DFT results

compound  symmetry  theory  result
Pd$_{3}$CuS  P2$_{1}$, monoclinic  DFT (r2SCAN)  unscreened intraband plasma energy 2.94 eV; minimum Drude plasma frequency over polarization directions 2.68 eV; negative of the ratio of the real to the imaginary part of the permittivity at 633 nm 0.29; fraction of incident sunlight absorbed by an opaque specimen 39 %; visible light transmittance of a 10 nm film 25 %; hyperbolic spectral bandwidth Δ(ħω) 0.00 eV
Fe5Rh4Pd  P4/mmm  DFT (r2SCAN)  unscreened intraband plasma energy 5.21 eV; minimum Drude plasma frequency over polarization directions 4.91 eV; fraction of incident sunlight absorbed by an opaque specimen 41 %; visible light transmittance of a 10 nm film 16 %; hyperbolic spectral bandwidth Δ(ħω) 0.00 eV; average interband ε₂ between 800 and 2500 nm 24